DFT results

Q: What does SevenNet-l3i5 (machine-learned potential) give for barium strontium calcium selenide (Ba₂SrCaSe₄) in P2/m, no. 10?
A: The lowest optical phonon at the zone centre (negative if imaginary) is 51.89 cm⁻¹.

Q: What does PBEsol+SOC give for rocksalt InSe ((001) plane strained biaxially by +2.25%, remaining dimensions unchanged)?
A: The lowest optical phonon at the zone centre (negative if imaginary) is 71.58 cm⁻¹.

Q: What does r²SCAN give for the W-Pt-Cu compound WPt₂Cu in Pmmm, no. 47?
A: The lowest optical phonon at the zone centre (negative if imaginary) is 97.11 cm⁻¹.

Q: What does GFN1-xTB (tight binding) give for C₂GeSi₅ in Amm2, no. 38?
A: The lowest optical phonon at the zone centre (negative if imaginary) is 66.67 cm⁻¹.